{"formula": "wurtzite-type Zn0.67Mg0.33O containing Ge at 2.08% of cation sites and charge-balancing cation vacancies at 2.08% of cation sites", "case": "no applied stress, one SQS realization with cell contents Zn30Mg16GeO48, uniformly poled (one domain)", "xc": "DFT-r2SCAN", "remark": "not checked against measurements", "piezoelectric constant e33 [C/m²]": 1.32, "piezoelectric constant e31 [C/m²]": -0.57, "piezoelectric constant e15 [C/m²]": -0.43, "piezoelectric constant e31,f of a clamped film [C/m²]": -1.31}